First-principles data

HSE gives Hf₃GaO [No. 63] a theoretical E_g of 0.00 eV.
HSE06+D3(BJ) gives a freestanding sheet of Nb₂MoSe₆ [No. 12] (N = 2 layers) a theoretical E_g of 0.00 eV.